First-principles data

formula  method  remark  work of separation [J/m²]  min(W_sep, 2γ_metal) [J/m²]  Young–Dupré contact angle [deg]
AgMg(110)/HfO₂(001) (tetragonal zirconia type) interface  r2SCAN+rVV10  this method failed a lab check: a work of adhesion's change between two substrates  0.980  0.984  95.6